| crystal | symmetry | system | functional | remark | result |
|---|---|---|---|---|---|
| Sr4Pd5Zn3 | P-6m2 | In(Zn) center (site 2 of 2), 1 in 9 | DFT-PBEsol | - | substitution energy -0.06 eV |
| YNpH4 | P4/mmm | - | r²SCAN+SOC | - | total magnetic moment per atom 0.64 μB/atom |
| Sr3Ga3Si2SbO14 | P321 | Pb(Ga) center, 1 in 6 | SevenNet-0 (machine-learned potential) | - | substitution energy 3.39 eV |
| SrCoAsO6 | P312 | - | DFT-PBEsol | without LO-TO splitting | top zone-centre optical mode 696 cm-1 |
| CrAl | Imma | - | HISS | - | density of states N(E) averaged over approximately E_F ± 0.4 eV 0.633 states/eV per atom |
| Cu2TiTe3 | - | I(Te) center (next to 3 Cu and 2 Ti) in a sheet, 5.56% I | hybrid DFT (HSE06) | - | density of states N(E) averaged over approximately E_F ± 0.4 eV 0.272 states/eV per atom |
| Ti4NbN4(100) surface | I4/m | 13.3 Å film | hybrid DFT (HSE06) | - | work function φ 2.76 eV |
| blue gold (AuIn2) | - | Ti(In) center, 25% Ti | DFT (r2SCAN) | - | density of states N(E) averaged over approximately E_F ± 0.4 eV 0.470 states/eV per atom |
| Na2MgSnSe4 | I-4 | - | DFT (LDA) | doubtful: it includes the strain energy of another functional's geometry | formation energy from the elements -0.83 eV per atom |
| Y4SiSb2 | I-42d | Ti(Y) center, 1 in 16 | DFT (r2SCAN) | - | substitution energy 1.16 eV |
| LiBC4N4 | P-43m | Al substituting for B, 1 in 4 | hybrid DFT (HSE06) | doubtful: it includes the strain energy of another functional's geometry | substitution energy 0.08 eV |
| Ti3Rh2Pd | P4/mmm | - | HSE12s | - | density of states N(E) averaged over approximately E_F ± 0.2 eV 1.024 states/eV per atom |
| MnFe2Ni3 | P4/mmm | Cu substituting for Ni (site 3 of 4), 8.33% Cu | DFT-PBEsol | - | density of states N(E) averaged over approximately E_F ± 0.4 eV 1.040 states/eV per atom; spin polarization near the Fermi level 1.33 %; total magnetic moment per cell 31.05 μB; largest atomic spin magnetic moment 2.546 μB |
| K2TeBr4 | I4/mmm | - | PET-MAD-S 1.6 (machine-learned potential) | - | formation energy from the elements -1.40 eV per atom |
| Sc3BC3(110) surface | P4/mmm | 11.7 Å film | vdW-DF2 | - | density of states N(E) averaged over approximately E_F ± 0.2 eV 0.230 states/eV per atom |
| Mn2Al(110) surface | I4/mmm | 9.7 Å film | DFT-PBEsol | - | specific surface energy 2.58 J/m^2 |
| C14 MgIr2(10-10) surface | - | 13.4 Å film | hybrid DFT (HSE06) | doubtful: it includes the strain energy of another functional's geometry | specific surface energy 1.98 J/m^2 |
| DyCuSb2 | P4/nmm | - | rMS-RPBEl | - | density of states N(E) averaged over approximately E_F ± 0.2 eV 0.882 states/eV per atom; spin polarization near the Fermi level -67.82 %; largest atomic spin magnetic moment 4.520 μB |
| CdZn4SeTe4 | R3m | - | hybrid DFT (HSE06) | - | calculated energy band gap 1.25 eV |
| SrAg6Zn6 | C2/m | neutral Ag(i) center, 26-atom cell | hybrid DFT (HSE06) | - | density of states N(E) averaged over approximately E_F ± 0.4 eV 0.260 states/eV per atom |
| PdNi3N | C2/m | neutral N vacancy, 30-atom cell, from the pure elements | PET-OMat-S (machine-learned potential) | - | formation energy E_f 0.12 eV |
| Y2CoNiO6 | R-3 | neutral V(Co) center, 40-atom cell, from the pure elements | DFT-PBEsol | doubtful | formation energy E_f 2.07 eV |
| Zr5S2(001) surface | C2/c | 15.9 Å film | BEEF-vdW | doubtful: it includes the strain energy of another functional's geometry | specific surface energy 1.64 J/m^2 |
| Hf3Sn2S7Se3 | P3m1 | As(Se) center (site 3 of 3), 1 in 9 | r²SCAN+rVV10 | doubtful: it includes the strain energy of another functional's geometry | substitution energy 1.71 eV |
| LaCu2BiO2Se2 | P4mm | As substituting for Se (site 2 of 2), 1 in 8 | DFT-PBEsol | doubtful | total magnetic moment per cell 0.307 μB; largest atomic spin magnetic moment 0.035 μB |
| V4Ru4Ni5 | I4/m | - | PET-OMat-S (machine-learned potential) | without LO-TO splitting | top zone-centre optical mode 269 cm-1 |
| Zr5Pb3Se | P6_3/mcm | neutral V(Se) center, 36-atom cell | DFT (r2SCAN) | - | average outward breathing displacement of the defect's nearest neighbours -0.159 angstrom; largest host-atom relaxation distance 0.222 angstrom |
| Li2Cu2In8AsP3S8 | Pm | - | DFT-PBEsol | - | formation energy from the elements -0.53 eV per atom |
| Pd4Te(110) surface | P-42_1c | 15.2 Å film | DFT (r2SCAN) | - | work function φ 4.69 eV |
| Ta2VO6 | P-31m | neutral H(i) center, 27-atom cell | PBEsol+DMFT | - | maximum dynamically screened moment of a d shell in the paramagnetic state 2.961 μB; largest equal-time local magnetic moment of any d shell 3.048 μB |
| Cr4AgZnSe8 | I-4m2 | I(Se) center (next to 1 Ag and 3 Cr), 1 in 16 | HISS | - | total magnetic moment per cell 23.1 μB; largest atomic spin magnetic moment 3.196 μB |
| Mg2NiO4 | Imma | Au(Ni) center, 1 in 8 | RS-DDH | doubtful: the k-mesh, or the interpolation on it, may be too coarse | calculated widest band gap in the vicinity of the Fermi level 0.667 eV; calculated energy gap between occupied and unoccupied states 0.667 eV |